Computed values

At the ωB97M-V/SMD//B3LYP-D4 level, gallium–oxygen bond rupture by the combined action of HF and H3O⁺ in water for the Ga(OH)2(H2O)–OSi(OH)3 cluster representing gallium silicate (3 further explicit waters, etchant at 1 mol/L, its parts already together, a path on which the metal first binds the new group) (remark: this method missed its lab check; the metal has fewer neighbors than in many solids, so may react far more easily than its film; the metal may hold too few waters; ωB97M-V's barriers on metals are below measured ones; forms with a further bridge, which can be much lower, were left out) shows a gas-phase ΔEel part of the activation Gibbs energy at 25 °C of 126.0 kJ/mol, an implicit solvation contribution to the free energy barrier at 25 °C of -81.7 kJ/mol, a zero-point energy contribution to the Gibbs free energy of activation at 25 °C of 0.3 kJ/mol, a thermal enthalpy contribution to ΔG‡ at 25 °C of -3.0 kJ/mol and an entropy term (-TΔS) of the free energy barrier at 25 °C of 4.3 kJ/mol.
At the TASK on r²SCAN geometries level, substitutionally Mo-doped MgZnO2 (Pmc21), Mo_Zn on 3.12% of the Zn sites, 6.6×10²⁰ cm⁻³ (ordered alloy, periodic array of neutral dopants, at the undoped r2SCAN lattice, site symmetry 1, no spin-orbit coupling) (remark: not checked against measurements; another form is close in energy, and other methods may prefer it; its carriers are neither clearly free nor bound) shows an EV(doped) − EV(undoped) with the host cores aligned of -0.022 eV, a VBM spectral weight of 92 %, a molybdenum character of the valence band edge of 0.1 % and a spin splitting at the top of the valence band (E_minority − E_majority) of 0.004 eV.
According to r²SCAN+rVV10, P42/nmc-phase Hf0.25Zr0.75O2 whose cation sites are 6.25% Ca and whose O sites are 3.12% vacant, the vacancies compensating the dopant (stress-free, one quasi-random Zr23Hf7Ca2O62 cell) (remark: not checked against measurements; the tetragonal cell is distorted, and is tetragonal only on average) has a smallest pseudocubic lattice constant of 5.111 angstrom, an intermediate pseudocubic lattice parameter of 5.114 angstrom and a longest pseudocubic lattice parameter of 5.159 angstrom.
According to binary-encounter-Bethe (BEB) theory on G0W0 levels//ωB97X-D3(BJ), gaseous Si(OMe)3(OAc) (name: (acetato)trimethoxysilane) (remark: not checked against measurements) has a total electron-impact ionization cross section at 100 eV of 24.2 Å², a total electron-impact ionization cross section at 200 eV of 20.0 Å², a total electron-impact ionization cross section at 500 eV of 12.2 Å² and a total electron-impact ionization cross section at 1000 eV of 7.47 Å².
According to LAK on r²SCAN geometries, a Ga atom (bonded to 4 O; 2.84 Å from the defect) at an O vacancy (charge +2; the missing O was bonded to 3 Ga; nearest metals Ga at 2.1 Å, Ga at 2.1 Å, Ga at 2.6 Å, Ga at 2.8 Å and Zn at 2.9 Å) in gallium zinc oxide (amorphous, 2 Ga per 1 Zn) (remark: such values missed their lab check; a learned potential made the glass) has a ⁷¹Ga quadrupole coupling constant (C_Q) of -18.5 MHz.
According to DFT (PBEsol), amorphous Ta45Al30N25 (melt-quenched) (remark: a learned potential made the glass) has a typical N–N nearest-neighbor distance of 2.79 angstrom, a typical N–Al distance (closest Al to each N) of 2.07 angstrom, a typical N–Ta distance (closest Ta to each N) of 2.07 angstrom, a typical Al–Al nearest-neighbor distance of 2.64 angstrom, a typical Al–Ta distance (closest Ta to each Al) of 2.72 angstrom and a typical Ta–Ta nearest-neighbor distance of 2.83 angstrom.
According to HSE06 + one-dimensional multiphonon theory, substitutional bismuth on the lanthanum site in hexagonal La2O3 (net spin 1 μB at charge +1 and 0 μB at charge 0) (remark: one charge is never the lowest (negative U); the host also self-traps holes; from an extrapolated curve; near or past the s-wave limit, so it only shows fast capture; such values missed their lab check badly, and real capture can be far faster) has a direct multiphonon hole capture cross-section at 300 K, charge state 0 of 2.6e-14 cm², a direct multiphonon hole capture cross-section at 150 K, charge state 0 of 3.9e-14 cm², a direct multiphonon hole capture cross-section at 450 K, charge state 0 of 1.9e-14 cm², a direct multiphonon hole capture coefficient at 300 K for the defect in charge state 0 of 2e-07 cm³/s and a thermal activation energy of σp near 300 K, hole capture by the defect in charge state 0 of -0.02 eV.
According to transition-state theory with Eckart tunneling on ωB97M-V//ωB97X-D3(BJ), the protonolysis reaction Ti(CH3)Cl3 + HN(CH3)2 → Ti(N(CH3)2)(CH3)Cl2 + HCl in the gas phase (remark: this method missed its lab check on rates) has a log₁₀ of the second-order rate constant (cm³ molecule⁻¹ s⁻¹) in the infinite-pressure limit at 100 °C of -21.7, a log₁₀ of the second-order rate constant (cm³ molecule⁻¹ s⁻¹) in the infinite-pressure limit at 200 °C of -20.1, a log₁₀ of the second-order rate constant (cm³ molecule⁻¹ s⁻¹) in the infinite-pressure limit at 300 °C of -19.0 and a log₁₀ of the second-order rate constant (cm³ molecule⁻¹ s⁻¹) in the infinite-pressure limit at 400 °C of -18.3.
According to binary-encounter-Bethe (BEB) theory on G0W0 levels//ωB97X-D3(BJ), gaseous TaOI2 (name: diiodooxotantalum) (remark: not checked against measurements) has a total electron-impact ionization cross section at 70 eV of 16.5 Å², a total electron-impact ionization cross section at 100 eV of 15.5 Å², a total electron-impact ionization cross section at 200 eV of 11.7 Å², a total electron-impact ionization cross section at 500 eV of 6.66 Å² and a total electron-impact ionization cross section at 1000 eV of 3.99 Å².
At the r²SCAN+rVV10//rev-vdW-DF2 level, the reaction Hf(N(CH3)2)4(NH2)* + H* → Hf(N(CH3)2)3(NH2)* + HN(CH3)2* on Hf/N-terminated HfN(100) (remark: the same calculation in rev-vdW-DF2 missed its lab check; a much lower path may exist) shows an Ea relative to separately adsorbed reactants of 2.26 eV.
According to r²SCAN ΔSCF on r²SCAN+rVV10 geometries, a Br atom (bonded to H, and to Zr of the surface) of intact adsorbed HBr on bare monoclinic ZrO2(-111) (coverage 0.75 per nm²) (remark: its lab check passed, but had no case like this; at best metastable, as a reacted form is lower) has a Br 3d5/2 core-level binding energy (CLBE, from the surface's pre-adsorption vacuum level, aligned to one measured peak) of 76.76 eV.
According to r²SCAN+rVV10, rock-salt MgO with 1 Ti for Mg and 1 Mg vacancy in 16 formula units (lowest arrangement found, stress-free, space group I4/mmm, pseudocubic axes a ≤ b ≤ c) (remark: not checked against measurements) has a length of lattice vector a of 4.185 angstrom, a b of 4.185 angstrom, a c-axis lattice constant of 4.205 angstrom and a volume per formula unit of 18.42 Å3.
According to r²SCAN on HSE06 geometries, substitutional nitrogen on the oxygen site neighboring substitutional phosphorus on the silicon site in HfSiO4 [No. 141] (charge -1, spin 1/2, about C1 symmetry, nucleus: Si with 4 O at 1.61 to 1.63 Å, 3.65 Å from the atom with the most spin) (remark: this charge is never the stable one) has a local spin population from Voronoi analysis of 0.008 electrons.
According to r²SCAN ΔSCF on r²SCAN+rVV10 geometries, an N atom (bonded to 3 H, and to Zn of the surface; donating 2 H bonds to O) of intact adsorbed NH3 on hydroxylated w-ZnO(0001) with a bridging OH coverage of 5.6 nm⁻² (coverage 0.92 per nm²) (remark: the slab has an unscreened polarization field; the slab's own field lowers the top's lines by roughly 0.2 eV against the substrate's; a bond of the surface opens) has a N 1s core-level binding energy (CLBE, from the surface's pre-adsorption vacuum level, aligned to one measured peak) of 402.69 eV.
According to HSE06 on r²SCAN geometries, a Zn atom (neighbours O at 2.00, 2.00, 2.19 and 2.28 Å; H at 1.59 Å; nearest metal Zn at 2.96 Å; 1.59 Å from the defect) at interstitial H (charge -1; as H on metal; nearest metals Zn at 1.6 Å, Ga at 1.7 Å, Zn at 3.0 Å, Ga at 3.2 Å and In at 3.3 Å) in InGaZnO4 quenched into the amorphous state at 3 K ps⁻¹ (remark: such values missed their lab check; a learned potential made the glass; usually not the lowest form at this charge) has a C_Q (e²qQ/h) of ⁶⁷Zn of 32.0 MHz and a quadrupolar asymmetry parameter ηQ of 0.85.
According to CCSD(T) with measured sublimation enthalpies and rev-vdW-DF2's formation energy of the solid, the reaction MoH2Cp2(g) + 2 SiH4(g) → MoSi2(s) + 10/3 C2H2(g) + 10/3 CH4(g) has a ΔH(298 K) of reaction of 0.47 eV.
At the r²SCAN+rVV10 level, polar orthorhombic (Pca21) Hf0.25Zr0.75O2 with Al on 12.5% of the cation sites and compensating vacancies on 3.12% of the O sites (stress-free, one quasi-random Zr21Hf7Al4O62 cell) (remark: a more distorted form of the stress-free polar phase is lower) shows a mean Born charge of aluminum of 3.33 e, a mean Born charge of zirconium of 5.23 e, a mean Born charge of hafnium of 5.19 e and a mean Born charge of oxygen of -2.57 e.
At the B2GP-PLYP-D3(BJ)//ωB97X-D3(BJ) level, gas-phase electron-impact dissociative ionization of LaCl3·py to LaCl3⁺ + neutral pyridine, with 2 electrons outgoing (py: pyridine) (remark: not checked against measurements) shows an Eth (thermochemical, 0 K) of 11.63 eV.
At the r²SCAN ΔSCF on HSE06+D3(BJ) geometries level, an added F atom (bonded to 3 W at 2.17 to 2.22 Å; 2.3 Å into the monolayer WSe2 from the interface) at a Se vacancy with added 2 F (charge 0; 1.3 Å into the monolayer WSe2 from the interface) in a stack of amorphous HfO2 on monolayer WSe2 (remark: atoms' shifts narrowly missed their lab check; one small model of the interface) shows a F 1s BE with respect to the VBM of monolayer WSe2 (calibrated to one measured peak) of 685.72 eV.
At the r²SCAN with semicore states level, a Zn atom (bonded to 4 O at 1.91 to 2.12 Å) (the higher in coupling of 2 such) in gallium zinc oxide (amorphous, 1 Ga per 2 Zn) (defect-free, quenched sample 7) (remark: such values missed their lab check; a learned potential made the glass) shows a C_Q (e²qQ/h) of ⁶⁷Zn of 26.1 MHz.
At the DFT (PBEsol) level, Ti on the Al site at the Σ11 (113)[1-10] symmetric tilt grain boundary in L1_2 Al3Sc (one solute atom per 1.11 nm²) (remark: not checked against measurements) shows an E_seg at the most stable segregation site, relative to a substitutional site in bulk Al3Sc (negative if bound) of -0.22 eV.
According to RPBE//rev-vdW-DF2, the reaction Mo(PhMe)2(g) + 20/3 (CH3)2NNH2(g) → Mo(s) + 20/3 CH3NCH2(g) + 20/3 HCN(g) + 22/3 CH4(g) (remark: this method missed its lab check, putting depositions too far uphill) has a reaction energy (electronic) of 0.17 eV, a ΔG at 200 °C with each gas at 1 bar of -11.47 eV, a ΔG at 300 °C with each gas at 1 bar of -13.57 eV and a ΔG at 400 °C with each gas at 1 bar of -15.67 eV.
At the harmonic transition-state theory on optB88-vdW//rev-vdW-DF2 level, the reaction NiCp2* → Ni(cyclo[CCHCHCHCH])(Cp)* + H* on Ni/Si-terminated NiSi(111) precovered with 5.2 Cl per nm² (1.54 nm² cell) (remark: the same calculation in rev-vdW-DF2 missed its lab check on clean surfaces' barriers; the layer rearranges into a higher form than its reference, and a lower one may exist; the search may have missed a lower arrangement of the layer; any barrier to entering the layer is left out; may be too fast, as any rise to the separated fragments isn't counted) shows a log10 of the probability of reaction per impinging gas molecule at 300 °C, provided the layer does not block it of -3.2.
According to optB88-vdW//rev-vdW-DF2, W(CH2)(CH3)5(a) → W(CH3)5(a) + CH2(a) on the tungsten (110) surface (remark: the same calculation in rev-vdW-DF2 missed its lab check) has an activation energy (Ea) relative to the adsorbed reactant state of 0.11 eV.
According to DFT (r2SCAN), a Zn atom (bonded to 5 O; to 4 O without the defect; 3.47 Å from the defect) at an O vacancy holding one H (charge +1; as H on metal; the missing O was bonded to 2 Ga and 1 Zn; nearest metals Ga at 1.6 Å, Zn at 2.6 Å, Ga at 2.7 Å, Ga at 2.9 Å and Ga at 3.1 Å) in a-InGaZnO (In:Ga:Zn = 1:2:1) (remark: such values missed their lab check; a learned potential made the glass) has a C_Q (e²qQ/h) of ⁶⁷Zn of -39.5 MHz and a quadrupolar asymmetry parameter ηQ of 0.09.
According to RPBE//r²SCAN+rVV10, a neutral Sb atom on As's site in bare c(4×4)β-reconstructed AlAs(001) surface (1.28 nm² cell) (remark: r2SCAN+rVV10 missed its lab check) has a ΔE_seg from layer 8 to the top layer (negative values favour segregation) of -1.03 eV, a segregation energy from the eighth atomic layer to the second atomic layer (a fourfold site next to two anions) (negative if favourable) of -0.50 eV, a segregation energy from the eighth atomic layer to the second atomic layer (a threefold site next to one anion) (negative if favourable) of -0.57 eV, a segregation energy from layer 8 to layer 4, negative if favorable of -0.18 eV and a segregation energy E(L6) − E(L8) of 0.02 eV.
At the HSE06 on r²SCAN geometries level, an O atom (neighbours In at 2.08 Å (which has 5 O), In at 2.16 Å (5 O), In at 2.23 Å (5 O), In at 2.24 Å (4 O); 2.61 Å from the defect) at an O vacancy (charge 0; the missing O was bonded to 4 In; nearest metals In at 1.7 Å, In at 2.0 Å, In at 2.3 Å, In at 2.7 Å and In at 3.4 Å) in amorphous In2O3 (a-In2O3) (remark: such values missed their lab check; a learned potential made the glass) shows a ¹⁷O quadrupolar coupling constant C_Q of -1.85 MHz and a quadrupolar asymmetry parameter ηQ of 0.39.
According to r²SCAN+rVV10, monoclinic P21/c ZrO2 with 6.25% cation-site Tb doping and 1.56% of O sites vacant for charge compensation (stress-free, one quasi-random Zr30Tb2O63 cell) (remark: not checked against measurements) has a relative energy with respect to the ferroelectric Pca2_1 phase of -23.5 meV per formula unit.
According to optB88-vdW//rev-vdW-DF2, the reaction cyclo[CH(Si)CHCHCHCH]* → (Cp)* + Si* on Co/Si-terminated CoSi2(110) (remark: the same calculation in rev-vdW-DF2 missed its lab check) has an activation energy (Ea) relative to the adsorbed reactant state of 0.63 eV.
According to r²SCAN on HSE06 geometries, Li on Ga's site next to a vacancy of N in wurtzite GaN [P63mc] (charge 0, spin 1/2, about Cs symmetry, nucleus: N with 4 Ga at 1.91 to 1.98 Å, 1.91 Å from the atom with the most spin, mean of 2 alike) (remark: this charge is never the stable one; in a test radical the isotropic part was over 25% off the all-electron value) has an isotropic ¹⁴N hfcc of 8.50 MHz and an axial part b of the ¹⁴N hyperfine interaction (A∥ = a_iso + 2b) of 2.20 MHz.
According to harmonic transition-state theory on RPBE//rev-vdW-DF2, the reaction NiCp(NO)* + H* → Ni(NO)* + CpH* on Al-terminated Ni2Al3(10-11) (remark: probably too high; only an estimate, as no saddle converged) has a log10 of the forward rate constant in site⁻¹ s⁻¹ at 200 °C and unit coverages of -10.2, a log10 of the forward rate constant in site⁻¹ s⁻¹ at 300 °C and unit coverages of -5.9 and a log10 of the forward rate constant in site⁻¹ s⁻¹ at 400 °C and unit coverages of -2.9.
According to r²SCAN+rVV10//rev-vdW-DF2, the reaction Ir(C2H4)2(Cp)* → Ir(C2H4)(Cp)* + C2H4* on Ir(211) precovered with 5.5 H per nm² (1.82 nm² cell) (remark: the same calculation in rev-vdW-DF2 missed its lab check on clean surfaces' barriers; an adsorbate's ring lies on the surface, and has nearly left its metal) has an activation energy (Ea) relative to the adsorbed reactant state of 0.38 eV.